Simulation summary

MoMgN2 (space group P63/mmc) | QSGW | computed band gap: 1.38 eV
W2CuLaO8 (space group P-1) | HSE06 hybrid DFT | computed band gap: 2.70 eV
Bi3Sb (space group R3m) | HSE06 with spin-orbit coupling | computed band gap: 0.00 eV
Ba2ZnP2O8 (space group P21/c) | an optimally tuned hybrid with spin-orbit coupling | computed band gap: 8.14 eV